Calculated properties

HSE06 on r2SCAN geometries run on amorphous In-Zn oxide (In:Zn = 5:1), O atom (bonded to 3 In; 4.00 Å from the defect) at an O vacancy holding two H (charge +2; as one H on metal and a hydroxyl; the missing O was bonded to 3 In; nearest metals In at 2.0 Å, In at 2.3 Å, In at 2.7 Å, Zn at 2.8 Å and In at 3.5 Å) (remark: such values missed their lab check; a learned potential made the glass) finished: ¹⁷O quadrupolar coupling constant C_Q = 5.66 MHz
r2SCAN meta-GGA run on amorphous In-Ga-Zn-O (In:Ga:Zn = 1:4:1), O atom (bonded to 3 Ga; 2.53 Å from the defect) at interstitial H (charge -1; as H on metal; nearest metals Zn at 1.6 Å, Ga at 1.8 Å, Ga at 2.4 Å, Ga at 2.8 Å and Ga at 2.9 Å) (remark: such values missed their lab check; a learned potential made the glass; usually not the lowest form at this charge; includes a lasting rearrangement of the glass) finished: ¹⁷O quadrupolar coupling constant C_Q = 6.29 MHz, asymmetry parameter of the nuclear quadrupole interaction = 0.22
HSE06 on r2SCAN geometries run on amorphous InZnO_x (In/Zn = 2/1), O atom (bonded to 3 In; 2.58 Å from the defect) at an O vacancy with one H 3.1 Å away (charge -1; as H on metal; the missing O was bonded to 3 In; the metals nearest to the vacant site are In at 1.5 Å, In at 2.1 Å, In at 2.4 Å, Zn at 2.4 Å and In at 3.6 Å) (remark: such values missed their lab check; a learned potential made the glass; it may ionize in a larger cell; metals trap two of the electrons, and in HSE06 such forms are almost never as stable as charge +1; includes a lasting rearrangement of the glass) finished: ¹⁷O quadrupolar coupling constant C_Q = 4.90 MHz
HSE06 on r2SCAN geometries run on amorphous In-Ga-Zn-O (In:Ga:Zn = 2:1:2), O atom (bonded to 2 In and 1 Ga; 3.09 Å from the defect) at an O vacancy (charge +2; the missing O was bonded to 1 In, 1 Ga and 1 Zn; nearest metals Zn at 2.7 Å, Zn at 2.7 Å, Ga at 2.8 Å, In at 3.1 Å and Ga at 3.6 Å) (remark: such values missed their lab check; a learned potential made the glass; includes a lasting rearrangement of the glass; the sign means little, as η is near 1) finished: ¹⁷O quadrupolar coupling constant C_Q = 6.08 MHz